Calculated properties

Ca1 Cu1 I2 O2 Sr1 (space group Cmcm, #63) / r²SCAN+U+rVV10 / density: 5.13 g/cm³ / energy above competing phases: 21 meV/atom
Ba2AgNb3O10 (space group I-4m2) / DFT (r2SCAN) / density: 5.70 g/cm³ / energy above competing phases: 50 meV/atom / cohesive energy: 6.23 eV/atom